DFT results

Ga2SSe2 [Imm2], +1% isotropic strain within the (001) plane by PBEsol on HSE06 bands + spin-orbit coupling => mean mobility of electrons over crystal directions at 300 K 348.7 cm2/V·s, mean mobility of electrons parallel to the strained plane at T = 300 K 350.6 cm2/V·s, electron mobility μ_e normal to the strain plane at 300 K 345.0 cm2/V·s, μ_h (300 K, directional average) 12.26 cm2/V·s, average μ_h in the strain plane at 300 K 13.62 cm2/V·s, μ_p normal to the strained plane at 300 K 9.536 cm2/V·s
InPS4 [I-4] by PBEsol on HSE06 bands + spin-orbit coupling => mean mobility of electrons over crystal directions at 300 K 58.03 cm2/V·s, μ_e in the basal plane at 300 K 63.19 cm2/V·s, electron mobility along the c axis at 300 K 47.70 cm2/V·s, μ_h (300 K, directional average) 19.43 cm2/V·s, 300 K ab-plane hole mobility μ_h 18.07 cm2/V·s, c-axis μ_p at 300 K 22.18 cm2/V·s
B3 ZnO, +1.6% isotropic strain within the (110) plane by PBEsol on HSE06 bands + spin-orbit coupling => mean mobility of electrons over crystal directions at 300 K 416.9 cm2/V·s, mean mobility of electrons parallel to the strained plane at T = 300 K 428.1 cm2/V·s, electron mobility μ_e normal to the strain plane at 300 K 394.6 cm2/V·s; vs observed: unstrained ZnO (adamantine, P63mc): electron mobility 200 cm²/(V s) (300 K, Hall mobility)
NaInSe2 [C2] by PBEsol on HSE06 bands + spin-orbit coupling => mean mobility of electrons over crystal directions at 300 K 247.2 cm2/V·s
orthorhombic SnS [Pnma], -1.5% isotropic strain within the (001) plane by PBEsol on HSE06 bands + spin-orbit coupling => mean mobility of electrons over crystal directions at 300 K 184.5 cm2/V·s, mean mobility of electrons parallel to the strained plane at T = 300 K 181.4 cm2/V·s, electron mobility μ_e normal to the strain plane at 300 K 190.8 cm2/V·s, average μ_h in the strain plane at 300 K 21.69 cm2/V·s; vs observed: SnS (Pnma): electron mobility 92 cm²/(V s) (single crystal, 1.7e+18 carriers per cm³, 298 K, n-type, S-deficient SnS1-x (Sn:S about 1:0.96)); unstrained SnS (orthorhombic, distorted NaCl, Pnma): hole mobility 90 cm²/(V s) (300 K)
InGa2P3 [I-4m2], +3% isotropic strain within the (001) plane by PBEsol on HSE06 bands + spin-orbit coupling => mean mobility of electrons over crystal directions at 300 K 2050 cm2/V·s, mean mobility of electrons parallel to the strained plane at T = 300 K 2246 cm2/V·s, electron mobility μ_e normal to the strain plane at 300 K 1659 cm2/V·s, μ_h (300 K, directional average) 302.1 cm2/V·s, average μ_h in the strain plane at 300 K 237.4 cm2/V·s, μ_p normal to the strained plane at 300 K 431.3 cm2/V·s
Mg2ZnO3 [I4/mmm], +0.8% [001] uniaxial strain by PBEsol on HSE06 bands + spin-orbit coupling => mean mobility of electrons over crystal directions at 300 K 269.7 cm2/V·s, μ_e along the stress axis at 300 K 254.9 cm2/V·s, average μ_e perpendicular to the stress direction at T = 300 K 277.1 cm2/V·s
cubic BN, [110]–[001] shear strain: +1.5% by PBEsol on HSE06 bands + spin-orbit coupling => mean mobility of electrons over crystal directions at 300 K 1229 cm2/V·s, μ_h (300 K, directional average) 412.4 cm2/V·s; vs observed: BN (cubic, F-43m): hole mobility 500 cm²/(V s) (300 K, p-type, acceptor concentration 5e18 cm-3); unstrained BN (cubic, F-43m): electron mobility 200 cm²/(V s) (300 K)